Calculated properties

the Im3̄m Ta(110)/P6̄2m TaN(112̄0) interface was studied in r2SCAN+rVV10, where its work function difference (Ta minus TaN) equals -0.14 eV. A neutral tantalum-site vacancy in Ta₃W intermetallic (Immm, no. 71) (site 4j at 0.5 0 0.26, Ta-rich) was studied in r²SCAN (remark: ends as W on Ta's site, 3.3 Å from a vacancy of W), where its formation energy equals 3.09 eV. SrCu₂O₂ (strontium copper oxide) (I4₁/amd, no. 141) was studied in GW (G0W0 from r2SCAN), where its calculated direct band gap equals 3.25 eV, its calculated electronic band gap Eg with SOC included equals 3.22 eV and its calculated lowest direct energy gap with spin–orbit effects equals 3.22 eV. Experimentally, it has a band gap of 3.2 eV (p-type) and a band gap of 3.3 eV (298 K). Gadolinium at the cadmium position in ordered Mg₀.₂₅Cd₀.₇₅Te (I4̄2m, no. 121) (site 4d at 0 0.5 0.25) was studied in r2SCAN+rVV10 with HSE06 band edges (remark: 4f levels left out), where its transition level ε(+1/0) measured from the VBM equals 1.99 eV and its transition level ε(+1/0) measured down from the CBM equals 0.02 eV. Within r²SCAN, La₂Rh₄AuAs₃ (lanthanum rhodium gold arsenide) (P4̄m2, no. 115) is found to have a magnitude of CQ(Au) of 44.9 MHz and a highest Au NQR frequency of 22.5 MHz. Within r2SCAN+rVV10, a configurationally random alloy of V₀.₁₂₅Ge₀.₈₇₅S (Pnma, no. 62) (remark: The cell didn't keep the structure that is given, since its layers have bonded to each other (one V-S contact between them has closed from 3.18 to 2.51 Å), so its values are those of a distorted form) is found to have an atomic volume of 20.1 Å3/atom. Holes in Ba3Bi2O6 (P-1) was studied in r2SCAN with spin–orbit coupling (remark: The holes are so heavy that they may hop rather than move in bands, which the calculation assumes), where its maximum PF/τ at 300 K equals 3.6 ×10¹⁰ W/(m K² s), its maximum PF/τ at 600 K equals 3.9 ×10¹⁰ W/(m K² s) and its maximum PF/τ at 900 K equals 4.3 ×10¹⁰ W/(m K² s). GaS (P-6m2) was studied in r2SCAN with spin–orbit coupling, where its intrinsic a-axis conductivity per unit relaxation time (σa/τ) at T = 900 K equals 6.6e-05 ×10¹⁸ per Ω m s and its intrinsic σ/τ along c at 900 K equals 0.00012 ×10¹⁸ per Ω m s.